Simulation summary

[HSE06 ΔSCF on r2SCAN geometries] monoclinic HfO2, Hf-site Zr paired with O-site N, charge -1, on the O site with 4 Hf at 2.14 to 2.25 Å, atom: N with 3 Hf at 2.10 to 2.16 Å, 1 Zr at 2.17 Å and 4 O at 2.58 to 2.70 Å, part of the defect (remark: such values missed their lab check): N 1s core-level shift with respect to N_O in the -1 charge state = 0.01 eV
[ωB97M-V/SMD//B3LYP-D4 with no outer waters] [Rh(NH2OH)(H2O)5]3+ (solvent: water), octahedral, singlet, ligand bound by 1 amine N, protonated at O on N; ligand, in any protonation state: hydroxylamine: IAO partial charge of Rh = 1.39 e, total IAO charge on coordinated NH2OH = 0.40 e, ⟨q_IAO⟩ of the H₂O ligands = 0.24 e, IAO charge on the most positive H = 0.457 e
[r²SCAN] Ga2O3 in the amorphous state, O atom (bonded to 3 Ga; 3.22 Å from the defect) at interstitial H (charge -1; as H on metal; nearest metals Ga at 1.6 Å, Ga at 2.0 Å, Ga at 2.7 Å, Ga at 2.9 Å and Ga at 2.9 Å) (remark: such values missed their lab check; a learned potential made the glass; usually not the lowest form at this charge): ¹⁷O NMR quadrupolar coupling parameter C_Q = 6.34 MHz, quadrupolar asymmetry = 0.54
[r2SCAN on r2SCAN+rVV10 geometries] Pd(111) (clean surface), Cl atom (bonded to 3 Pd of the surface) of reacted ClF3 (split into Cl (on Pd) and 3 × F (on Pd)), coverage 0.95 per nm² (remark: other products may be lower): initial-state Bader charge of Cl (no core hole) = -0.35 e, Cl Bader charge (core-hole state, incl. hole charge) = 0.02 e, core-hole-induced increase in the adsorbate's Bader electron count (overestimates CT) = 0.65
[BEEF-vdW + harmonic transition-state theory on rescaled rev-vdW-DF2 geometries and vibrations] outward oxygen transport at the (10-11)-oriented ruthenium surface, 1.5 O atoms/nm², from its most stable site up to 2.15 Å deep to that on the surface (remark: the same calculation in rev-vdW-DF2 missed its lab check): log10 k (k in s⁻¹) at 200 °C = 13.0, log10 k (k in s⁻¹) at 300 °C = 13.1, log10 k (k in s⁻¹) at 400 °C = 13.1
[r2SCAN on r2SCAN+rVV10 geometries] GeSe in the amorphous state, reaction Ge-Ge + HCl → Ge-Cl + H-Ge of one molecule with one Ge-Ge bond, lowest found in a search over such bonds (remark: barely checked against measurements; a learned potential made the glass; probably about 0.2 eV too low, to judge by coupled cluster on molecules; the molecule may have easier ways to react; the attacked bond doesn't fully break): energy of the activated complex relative to the free gas and the bare glass = 0.99 eV
[HSE] hexagonal La2O3 in P-3m1, Ni on La's site, charge +1, spin 2, about Cs symmetry, nucleus: La with 7 O at 2.32 to 2.68 Å, 5.97 Å from the atom with the most spin (remark: hardly checked against measurements for such a metal; a lower, rearranged state exists; the isotropic part lacks core polarization): A_iso(¹³⁹La) = 0.01 MHz, axial component T of the ¹³⁹La A-tensor (A∥ = a_iso + 2T) = 6.97 MHz
[HSE06-D3(BJ)//r2SCAN+rVV10] fluorinated bixbyite In2O3(111), with 3.4 F per nm², reaction In* + N2H4(g) → In(N2H4)* at a top In atom (originally bonded to 3 O and 3 F), 1.78 nm² cell (remark: not checked against measurements; a state may be metastable): ligand uptake energy (negative = exothermic) = -0.89 eV